Calculated properties

When a Ga atom (bonded to 4 O; 3.15 Å from the defect) at interstitial H (charge -1; as H on metal; nearest metals Ga at 1.5 Å, Ga at 2.5 Å, Ga at 2.8 Å, Ga at 3.0 Å and Ga at 3.1 Å) in amorphous Ga-Zn oxide (Ga:Zn = 2:1) is calculated with HSE06 on r2SCAN geometries (remark: such values missed their lab check; a learned potential made the glass; usually not the lowest form at this charge), the quadrupole coupling C_Q of ⁷¹Ga is 17.9 MHz.
When a Ga atom (bonded to 5 O; 2.14 Å from the defect) at an O vacancy (charge +2; the missing O was bonded to 3 Ga; nearest metals Ga at 1.8 Å, Ga at 2.1 Å, Ga at 2.4 Å, Ga at 2.8 Å and Ga at 3.3 Å) in Ga2O3 (amorphous) is calculated with LAK on r2SCAN geometries (remark: such values missed their lab check; a learned potential made the glass; the structure isn't a minimum in HSE06; includes a lasting rearrangement of the glass), the quadrupole coupling C_Q of ⁷¹Ga is 12.6 MHz.
We ran r²SCAN on a Ga atom (bonded to 4 O at 1.84 to 1.92 Å) (the lower in coupling of 2 such) in amorphous In-Ga-Zn-O (In:Ga:Zn = 2:3:1) (pristine structure from quench run 7) (remark: such values missed their lab check; a learned potential made the glass) and found that its quadrupole coupling C_Q of ⁷¹Ga is -15.1 MHz and its field-gradient asymmetry η is 0.57.
When a Ga atom (bonded to 5 O; 2.49 Å from the defect) at interstitial H (charge +1; as a hydroxyl; nearest metals Ga at 2.5 Å, In at 2.6 Å, In at 2.8 Å, In at 3.1 Å and In at 3.3 Å) in amorphous In-Ga-Zn oxide (In:Ga:Zn = 3:2:1) is calculated with r²SCAN (remark: such values missed their lab check; a learned potential made the glass), the quadrupole coupling C_Q of ⁷¹Ga is -13.7 MHz and the field-gradient asymmetry η is 0.21.
When a Ga atom (bonded to 4 O; 3.16 Å from the defect) at an O vacancy holding two H (charge +2; as one H on metal and a hydroxyl; the missing O was bonded to 1 In, 1 Ga and 2 Zn; nearest metals Zn at 1.9 Å, Zn at 2.0 Å, Ga at 2.2 Å, In at 2.4 Å and Ga at 3.5 Å) in amorphous In-Ga-Zn oxide (In:Ga:Zn = 1:4:1) is calculated with HSE06 on r2SCAN geometries (remark: such values missed their lab check; a learned potential made the glass; the structure isn't a minimum in HSE06), the quadrupole coupling C_Q of ⁷¹Ga is 12.8 MHz.
When a Ga atom (bonded to 4 O; 2.35 Å from the defect) at an O vacancy holding two H (charge +2; as one H on metal and a hydroxyl; the missing O was bonded to 2 In and 1 Ga; nearest metals Ga at 1.9 Å, In at 2.3 Å, In at 2.4 Å, In at 3.4 Å and Ga at 3.5 Å) in amorphous oxide of In and Ga in the atomic ratio 1:2 is calculated with r²SCAN (remark: such values missed their lab check; a learned potential made the glass; includes a lasting rearrangement of the glass; the sign means little, as η is near 1), the quadrupole coupling C_Q of ⁷¹Ga is -16.5 MHz and the field-gradient asymmetry η is 0.94.
We ran LAK on r2SCAN geometries on a Ga atom (bonded to 5 O; 3.44 Å from the defect) at interstitial H (charge +1; as a hydroxyl; nearest metals Ga at 2.5 Å, Ga at 2.6 Å, Ga at 3.1 Å, Ga at 3.4 Å and Ga at 3.5 Å) in amorphous oxide of Ga and Zn in the atomic ratio 5:1 (remark: such values missed their lab check; a learned potential made the glass) and found that its quadrupole coupling C_Q of ⁷¹Ga is 6.9 MHz.
When a Ga atom (bonded to 4 O at 1.83 to 1.92 Å) in amorphous In-Ga oxide (In:Ga = 1:5) (defect-free, quenched sample 7) is calculated with HSE06 on r2SCAN geometries (remark: such values missed their lab check; a learned potential made the glass), the quadrupole coupling C_Q of ⁷¹Ga is 20.4 MHz.
When a Ga atom (bonded to 4 O; 3.65 Å from the defect) at an O vacancy (charge +2; the missing O was bonded to 2 Ga and 1 Zn; nearest metals Ga at 1.9 Å, Zn at 2.0 Å, Ga at 2.7 Å, Ga at 3.3 Å and Zn at 3.4 Å) in amorphous Ga-Zn oxide (Ga:Zn = 1:1) is calculated with HSE06 on r2SCAN geometries (remark: such values missed their lab check; a learned potential made the glass), the quadrupole coupling C_Q of ⁷¹Ga is -15.7 MHz.